DFT results

Formula, Symmetry, Case, Functional, Remark, Result, observed
CuAg2Sn4, "C2/m, #12", -, PET-OMat-S (machine-learned potential), without LO-TO splitting, top optical phonon 163 cm⁻¹, -
Co5Cu3, R-3m, "+2.25% biaxial strain in the (0001) plane, other dimensions held", BEEF-vdW, -, net moment 1.03 μB per atom, -
CdMnSi, "P4/nmm, #129", on the lattice of MgMnSi, OFR2, -, density of states within about 0.2 eV of the Fermi level 0.553 states/eV per atom; spin polarisation near the Fermi level -29.74 %; largest spin moment on one atom 2.171 μB, -
iron antimonate (FeSbO4), "I41md, #109", spins alternating (001) planes, mBEEF, -, largest spin moment on one atom 4.103 μB, -
Na2TaVS4, "P-6, #174", -, PBEsol, -, mean electron mass 0.68 electron masses, -
AuInSn, "R3m, #160", -, r2SCAN+rVV10, doubtful: it includes the strain energy of another functional's geometry, energy of formation -0.04 eV per atom, -
Zn3AsCl3, "Pm, #6", -, r2SCAN, -, energy of formation -0.96 eV per atom, -
PdTe, F-43m, -, rSCAN, -, energy of formation -0.16 eV per atom, PdTe (P63/mmc): formation enthalpy = -39 kJ/mol (298 K)